Computed values

Crystal & Method & Adsorption energy of the last-adsorbed oxygen atoms [eV] & Mean ΔE_ads per adsorbed O atom [eV] \\
\hline
O adsorbed on monolayer Pt on Ru(0001) after exposure to 3 L of O2 at 350 K & BEEF-vdW (VASP) & -0.305 & -0.247 \\